Task: estimate the r²SCAN result for VCo$_2$Sn in Fm$\bar{3}$m.
Answer: DOS within ~0.2 eV of E$_F$ 0.805 states/eV per atom, average v$_F$ 1.757 10⁵ m/s, spin polarisation of the electronic states near the Fermi level 99.99 % and largest single-site spin moment (m$_{max}$) 1.191 μ_B